Simulation summary

Crystal  System  Theory  Remark  ¹⁷O QCC (C_Q) [MHz]
amorphous InGaZnO4 (cooled at 270 K/ps)  O atom (bonded to 1 Ga and 2 Zn; 3.72 Å from the defect) at an O vacancy holding two H (charge +2; as one H on metal and a hydroxyl; the missing O was bonded to 2 In and 1 Ga; nearest metals Ga at 1.8 Å, In at 2.4 Å, Zn at 2.9 Å, In at 3.0 Å and In at 3.7 Å)  LAK on r2SCAN geometries  such values missed their lab check; a learned potential made the glass  3.65